Calculated properties

compound & space group & system & functional & remark & result \\
\hline
C$_4$LaNi$_2$Y & Pmm2 & - & PBEsol & - & density of states within about 0.4 eV of the Fermi energy 0.380 states/eV per atom \\
Hf$_3$Sb & P6$_3$/mmc & Pb incorporated on the Sb sublattice (PbSb), 1 of 6 replaced & LDA & - & density of states within about 0.4 eV of the Fermi energy 0.988 states/eV per atom \\
MoN$_2$W & P3m1 & neutral C interstitial (C$_\text{i}$), 36-atom supercell & LDA & - & density of states within about 0.4 eV of the Fermi energy 0.454 states/eV per atom \\
bcc Ta & - & Nb at a substitutional site (NbTa), 1 of 32 replaced & PBEsol & - & density of states within about 0.4 eV of the Fermi energy 1.306 states/eV per atom \\
HfN$_4$TiZr$_2$ & P2/m & C incorporated on the N sublattice (CN) (next to 2 Hf, 1 Ti and 3 Zr), 1 of 16 replaced & TPSS & - & density of states within about 0.4 eV of the Fermi energy 0.341 states/eV per atom \\
HfN$_2$Zr & C2/m & O incorporated on the N sublattice (ON) (next to 2 Hf and 4 Zr), 25% O doping & revPBE & - & density of states within about 0.4 eV of the Fermi energy 0.344 states/eV per atom \\
Ti2HfCN2 & Imm2 & Pb substituting for Ti (site 2 of 2), 1 in 10 & r2SCAN & - & density of states within about 0.4 eV of the Fermi energy 0.338 states/eV per atom \\
MgCuO2 & Amm2 & - & r2SCAN & - & density of states within about 0.4 eV of the Fermi energy 0.354 states/eV per atom \\
Cu2NF & P-4m2 & - & RPBE+D3 & - & density of states within about 0.4 eV of the Fermi energy 0.360 states/eV per atom \\
Al$_4$MoTi & Amm2 & Ga incorporated on the Al sublattice (GaAl) (site 3 of 4), 1 of 24 replaced & PBEsol & - & density of states within about 0.4 eV of the Fermi energy 0.610 states/eV per atom \\
ScZn12 & C2/m & - & PBEsol & - & density of states within about 0.4 eV of the Fermi energy 0.238 states/eV per atom \\
BCZr$_2$ & R$\bar{3}$m & Ta incorporated on the Zr sublattice (TaZr), 1 of 14 replaced & PBE & - & density of states within about 0.4 eV of the Fermi energy 0.370 states/eV per atom \\
C$_3$HfNbTa & Imm2 & N incorporated on the C sublattice (NC) (site 2 of 3), 16.7% N doping & RPBE & - & density of states within about 0.4 eV of the Fermi energy 0.273 states/eV per atom \\
C$_3$HfTa$_2$ & P$\bar{3}$m1 & W incorporated on the Hf sublattice (WHf), 1 of 4 replaced & PBE & - & density of states within about 0.4 eV of the Fermi energy 0.304 states/eV per atom \\
ScTe & P6$_3$/mmc & neutral Te-site vacancy (VTe) (site 2 of 2), 32-atom supercell & PBEsol & - & density of states within about 0.4 eV of the Fermi energy 0.696 states/eV per atom \\
CIn$_2$O & P$\bar{6}$m2 & - & PBEsol & - & density of states within about 0.4 eV of the Fermi energy 0.099 states/eV per atom \\
Th2Cu & I4/mcm & - & r2SCAN & - & density of states within about 0.4 eV of the Fermi energy 1.071 states/eV per atom \\
MgZn2As2P4 & P-42m & - & PBE & - & density of states within about 0.4 eV of the Fermi energy 0.249 states/eV per atom \\
GePt$_2$Si & Cm & - & r2SCAN & - & density of states within about 0.4 eV of the Fermi energy 0.234 states/eV per atom \\
N$_4$Nb$_3$Ta & Pmm2 & neutral Nb antisite on the Ta site (NbTa), 32-atom supercell & r2SCAN & - & density of states within about 0.4 eV of the Fermi energy 0.183 states/eV per atom \\
CsHg2 & Fd-3m & Sn substituting for Hg, 6.25% Sn & r2SCAN & doubtful & density of states within about 0.4 eV of the Fermi energy 0.629 states/eV per atom \\
BaMoO$_3$ & Cmmm & Sc incorporated on the Mo sublattice (ScMo), ε$_{biaxial}$ = +2%, strain plane (110) in the ordered-cell basis, Sc doping level 25% & SCAN & - & density of states within about 0.4 eV of the Fermi energy 0.266 states/eV per atom \\
orthorhombic PtSi & Pnma & In substituting for Si, 6.25% In & optB88-vdW & - & density of states within about 0.4 eV of the Fermi energy 0.242 states/eV per atom \\
CuO & P63mc & Ga substituting for Cu, 5.56% Ga & LDA & - & density of states within about 0.4 eV of the Fermi energy 0.946 states/eV per atom \\
Ti3CrMo2N6 & P-6 & - & r2SCAN & - & density of states within about 0.4 eV of the Fermi energy 0.242 states/eV per atom; spin polarisation of the electronic states near the Fermi level 41.28 %; maximum local spin moment 1.506 Bohr magnetons \\
O$_8$TiVW$_2$ & Immm & - & PBE & not the ground state & density of states within about 0.4 eV of the Fermi energy 0.386 states/eV per atom; spin polarisation of the electronic states near the Fermi level 21.84 %; maximum local spin moment 1.325 Bohr magnetons \\
HfSi$_8$Ta$_3$Ti$_4$ & Pmm2 & - & PBEsol & - & density of states within about 0.4 eV of the Fermi energy 0.597 states/eV per atom \\
rock-salt CV & - & Ti incorporated on the vanadium sublattice (Ti$_\text{V}$), 1 of 16 replaced & LDA & - & density of states within about 0.4 eV of the Fermi energy 0.558 states/eV per atom \\
Cd$_5$In$_3$ & P3m1 & Mg incorporated on the Cd sublattice (MgCd) (site 4 of 5), 20% Mg doping & PBEsol & - & density of states within about 0.4 eV of the Fermi energy 0.397 states/eV per atom \\
MoSi$_6$W$_2$ & Fmmm & neutral Si antisite on the W site (SiW), 27-atom supercell & r2SCAN & - & density of states within about 0.4 eV of the Fermi energy 0.207 states/eV per atom \\
GePd$_2$Si & Pmc2$_1$ & - & PBEsol & - & density of states within about 0.4 eV of the Fermi energy 0.262 states/eV per atom \\
CCaNa$_4$S & P$\bar{6}$m2 & - & PBEsol & - & density of states within about 0.4 eV of the Fermi energy 0.145 states/eV per atom \\